PBEsol's harmonic phonons run on K2ZrS3 in Cmc21 finished: band-gap ZPR (fixed lattice) = -199 meV, ΔE_g(300 K) at fixed lattice parameters = -339 meV